Computed values

With the study of a defect (r2SCAN, against HSE06's band edges), we obtain for Y$_{\mathrm{Zr}}$ in ordered Hf$_{0.5}$Zr$_{0.5}$O$_{2}$ in P$\bar{4}$m2 a defect formation enthalpy at mid-gap E$_{F}$ under the growth conditions most favourable to the defect of -0.30 eV.
Calculations on Au$_{\mathrm{Hg}}$ in Cd$_{2}$HgSe$_{3}$ in Cc with the study of a defect (r2SCAN+rVV10, against HSE06's band edges, with one trapped carrier's self-interaction removed) yield a defect formation enthalpy at mid-gap E$_{F}$ under the growth conditions most favourable to the defect of 1.05 eV and a formation energy of the defect on its preferred site (Fermi level at midgap, most favourable chemical potentials) of 1.05 eV.